Computed values

| Compound | Space group | Case | Theory | GH [GPa] | Young's modulus (Voigt–Reuss–Hill average) [GPa] | Frequency of the highest optical mode at Γ in the computed cell [1/cm] | VRH Poisson's ratio | Polycrystalline longitudinal sound velocity [km/s] | Transverse elastic wave velocity in the polycrystal [km/s] |
|---|---|---|---|---|---|---|---|---|---|
| Sc4CuAuZnAl | R3m, No. 160 | 1/1 superlattice | MACE-MPA-0 (machine-learned potential) | 39.91 | 101.9 | 248.3 | 0.277 | 4.695 | 2.608 |